When the reaction Si3H8* → SiH3SiH2* + SiH3* on Si-terminated IrSi(011) (axes b < a < c) precovered with 8.9 Cl per nm² (1.57 nm² cell) is calculated with harmonic transition-state theory on RPBE//rev-vdW-DF2 (remark: only an estimate, as no saddle converged), the log10 of the reverse reaction rate per site in s⁻¹ at unit coverages and 300 °C is -11.2 and the log10(reaction probability per collision from the gas) at 300 °C, site blocking by the layer ignored is -29.5.
We ran r2SCAN on a Zn atom (bonded to 4 O at 1.90 to 2.26 Å) in amorphous In-Ga-Zn oxide (In:Ga:Zn = 5:1:3) (defect-free, quenched sample 5) (remark: such values missed their lab check; a learned potential made the glass) and found that its nuclear quadrupole coupling constant C_Q of ⁶⁷Zn is 37.4 MHz and its EFG asymmetry parameter η is 0.10.
When the Si_Hf-Sn_Hf complex in monoclinic hafnium oxide (charge -1, spin 1/2, about C1 symmetry, nucleus: O with 1 Si at 1.67 Å and 2 Hf at 2.35 to 2.45 Å, 2.86 Å from the atom with the most spin) is calculated with PBEsol on HSE06 geometries (remark: this charge is never the stable one), the isotropic part of the ¹⁷O hyperfine tensor is -48.2 MHz, the A_dip(¹⁷O) (A∥ = A_iso + 2A_dip) is -4.33 MHz, the C_Q(¹⁷O) is -4.97 MHz and the Voronoi spin population of the atom is 0.048 electrons.
We ran optB88-vdW//rev-vdW-DF2 on SiCl4 adsorbed on Si-terminated Mo3Si(110) precovered with 4.4 Cl per nm² (1.35 nm² cell) (remark: the same calculation in rev-vdW-DF2 missed its lab check on clean surfaces; it binds differently on the clean surface) and found that its shift in adsorption energy vs. the clean surface (positive if weaker) is -0.11 eV.
We ran r2SCAN+rVV10 on the reaction O-AlEt2* + H2 → O-AlHEt* + C2H6 (co-reactant's ligand exchange; following O-H* + AlEt3 → O-AlEt2* + C2H6; the grafted Al is bonded to one O and one OH of the surface) on α-cristobalite SiO2(101) with 4.9 single silanols per nm² (1.63 nm² cell) and found that its change in zero-point energy from the adsorbed initial state to the transition state is 0.05 eV, its ZPE correction to the TS energy (relative to separated reactants) is 0.09 eV, its ZPE(adsorbed pre-reaction complex) − ZPE(separated reactants) is 0.03 eV and its change in zero-point energy from isolated reactants to isolated products is 0.20 eV.
We ran r2SCAN on an O atom (bonded to 2 In and 1 Ga; 2.62 Å from the defect) at interstitial H (charge -1; as a hydroxyl; nearest metals In at 2.5 Å, In at 2.5 Å, Zn at 2.5 Å, In at 2.8 Å and In at 3.0 Å) in amorphous In-Ga-Zn-O (In:Ga:Zn = 4:1:1) (remark: not checked against measurements; a learned potential made the glass; metals trap two of the electrons, and in HSE06 such forms are almost never as stable as charge +1; includes a lasting rearrangement of the glass; without the cell's charged background, about 0.2 eV higher per unit of positive charge; with the core hole its sign may differ) and found that its initial-state contribution to the O 1s binding energy shift from the average over O atoms in the defect-free film is 0.24 eV and its initial-state ΔBE(O 1s) vs. the same atom without the defect is 0.16 eV.
When the Hf_Al-Ti_Al complex in wurtzite aluminum nitride [P63mc] (charge 0, spin 1, about C1 symmetry, nucleus: Al with 4 N at 1.82 to 1.90 Å, 3.23 Å from the atom with the most spin) is calculated with PBEsol on HSE06 geometries, the e²qQ/h of ²⁷Al is 3.05 MHz and the Voronoi spin population of the atom is 0.017 electrons.
We ran ωB97M-V/SMD//B3LYP-D4 on the transition state in the aqueous oxidation of the Si-Si bond of SiH2(SiH3)-SiH3 (a cluster model of silicon) by H2SO5 (3 further explicit waters, etchant at 1 mol/L, its parts already together, one-step oxidation; at this point: 2 Si-O bonds form, Si-Si breaks, O-O breaks and 2 H transfers) and found that its partial charge on the central Si from IAO population analysis is 0.18 e and its IAO partial charge of the leaving silicon atom is 0.60 e.
We ran r2SCAN+rVV10 on the band of the rock of CH3 bonded to Si (the higher in wavenumber of 2 such; 3 modes per cell) at the reacting site after the step O-H* + SiMe3(NMe2) → O-SiMe3* + HNMe2 on hydroxylated (0001) face of La2O3 in the hexagonal phase with an areal density of 10.0 OH per nm² (1.2 nm² cell) (remark: not checked against measurements; one of several forms of this termination; the product may have lower forms) and found that its infrared intensity per cell for polarization perpendicular to the surface is 2.6 km/mol.
We ran rev-vdW-DF2 on the band of the Si-N stretch of N bonded to two C and Si (mixed with the symmetric N-C stretch of CH3 bonded to N; one mode per cell) at the reacting site after the step HfCp(NMe2)3 → Hf(C5H5)(NMe2)2* + NMe2* on clean p(2×2)-reconstructed Si(100) surface with asymmetric dimers (1.2 nm² cell) (remark: the product may have lower forms) and found that its wave number (harmonic) is 632 1/cm.
We ran HSE06 on r2SCAN geometries on a Zn atom (bonded to 4 O at 1.94 to 2.00 Å) (the higher in coupling of 2 such) in amorphous indium zinc oxide with an atomic In:Zn ratio of 1:5 (defect-free, quenched sample 3) (remark: such values missed their lab check; a learned potential made the glass) and found that its nuclear quadrupole coupling constant C_Q of ⁶⁷Zn is 17.6 MHz.
When an In atom (bonded to 5 O and 1 H; to 6 O without the defect; 2.20 Å from the defect) at an O vacancy holding one H (charge +1; as H on metal; the missing O was bonded to 1 In and 3 Zn; nearest metals Zn at 1.7 Å, Zn at 2.2 Å, In at 2.2 Å, Zn at 2.5 Å and Zn at 3.2 Å) in amorphous indium zinc oxide with an atomic In:Zn ratio of 1:3 is calculated with r2SCAN (remark: such values missed their lab check, which had only other elements; a learned potential made the glass; the sign means little, as η is near 1), the ¹¹⁵In NMR quadrupolar coupling parameter C_Q is 223 MHz and the EFG asymmetry parameter η is 0.97.
When a free-standing (100) film of 6 cation layers cut from polar orthorhombic (Pca21) ZrO2 (polar axis c, 1×2 cell, bare, doped with 1 Ta for Zr and 1 N for O per 51 Å² cell, dopants in the outermost cation layer) is calculated with r2SCAN+rVV10 (remark: not checked against measurements), the mean change on doping in the bond vectors of cation layer 1, counted from the face near the dopants is 0.12 Å, the mean change on doping in the bond vectors of cation layer 2, counted from the face near the dopants is 0.08 Å, the mean change on doping in the bond vectors of cation layer 3, counted from the face near the dopants is 0.03 Å, the mean change on doping in the bond vectors of cation layer 4, counted from the face near the dopants is 0.02 Å, the mean change on doping in the bond vectors of cation layer 5, counted from the face near the dopants is 0.01 Å and the mean change on doping in the bond vectors of cation layer 6, counted from the face near the dopants is 0.01 Å.
When Rh_i in amorphous MgSiO3 (charge +2, Fermi level at mid-gap, mean over cells' lowest sites) is calculated with r2SCAN+rVV10 on r2SCAN geometries (remark: not checked against measurements; a learned potential made the glass; the glass settled further in some cells), the solution energy relative to bulk Rh is 3.69 eV and the solution energy referenced to the isolated Rh atom is -2.10 eV.
When a Cl atom (bonded to W; Cl-W 2.35 Å) of intact adsorbed WCl6 on clean Ir(111) (coverage 0.98 per nm²) is calculated with r2SCAN ΔSCF on r2SCAN+rVV10 geometries (remark: not checked against measurements; at best metastable, as a reacted form is lower; a charge-transfer final state, so the main line may lie higher), the ΔBE(Cl 2p3/2) vs. Cl bonded to W in WCl6(g) (adsorbate-free surface work function Φ added) is -2.77 eV and the Cl 2p3/2 BE shift due to final-state effects, referenced to Cl bound to W in WCl6 vapor (WF of the adsorbate-free surface added to the BE) is -1.93 eV.
We ran r2SCAN+rVV10 on an O vacancy near the interface of amorphous SiO2 on single-layer MoS2 (8.0 Å into the amorphous SiO2 from interface 1, total charge 0, reaction: Si-Si + a free H atom → Si• + H-Si, or a bridge of H) (remark: one path at one site in one model; may include a change elsewhere in the stack; not checked against measurements) and found that its reverse activation energy is 1.63 eV.